When a (11-20)-oriented ordered Sc0.5Ga0.5N surface (R-3m) (4.7 Å film) is calculated with LDA, the electron affinity (EA) is 4.01 eV.

When a (0 0 1)-oriented elemental silicon surface (C2/m) (14.1 Å film, hydrogen-capped) is calculated with PBEsol, the electron affinity (EA) is 4.08 eV.

When a sheet of Ge2SeS is calculated with optB86b-vdW, the electron affinity (EA) is 3.38 eV.

We ran PBE on a two-dimensional (2D) nanosheet of Sc2Ge2S5 and found that its electron affinity (EA) is 5.02 eV.